Calculated properties

We ran r²SCAN on the NiAgCu$_{2}$ (11$\bar{2}$0) surface in #166 (slab thickness = 5.2 Å) and found that its net spin moment is 0.1 μB/atom. When Ni$_{5}$PdC$_{2}$ in #5 is calculated with GGA-PBEsol, the DOS within ~0.4 eV of E$_{F}$ is 0.588 states/eV per atom and the ΔH$_{mix}$ relative to Ni$_{3}$C (R$\bar{3}$c) and Pd$_{3}$C (R$\bar{3}$c) is 30.47 meV per atom. We ran r²SCAN on a neutral vacancy on the Ta sublattice (VTa) (next to 6 Mo and 8 Ta) in Ta$_{3}$Mo$_{2}$ in #166 (35-site supercell, μ_Ta at the Ta-rich limit) and found that its E$_{form}$ is 5.2 eV. When Si at the Ga position (SiGa) in In$_{3}$Ga$_{2}$AlAs$_{6}$ in #25 (1/4 substitution) is calculated with r2SCAN+SOC (remark: doubtful), the ΔE$_{sub}$ is 1.5 eV.